Crystal	Symmetry	Functional	Heat of formation [eV per atom]
ordered Ta₀.₅Nb₀.₅N	P3m1, No. 156	PET-MAD-S 1.6 (machine-learned potential)	-0.9